First-principles data

compound & system & theory & remark & O-Sc distance at the transition state (a bond that the reaction forms) [Å] & Sn-F distance at the transition state (a bond that the reaction forms) [Å] & Sn-O distance at the transition state (a bond that the reaction breaks, shorter of two) [Å] & Sn-O distance at the transition state (a bond that the reaction breaks, longer of two) [Å] & lower bound on the transition state's imaginary frequency [cm-1] \\
\hline
fivefold site of ScF₃(100) & ligand transfer F* + Sn(acac)2 → acac* + SnF(acac), which hands acac to a top Sc atom (originally bonded to 5 F), in-plane supercell area: 1.62 nm2 & r2SCAN+rVV10 & the saddle covers only a later part of the step & 2.03 & 2.12 & 2.54 & 4.71 & 42 \\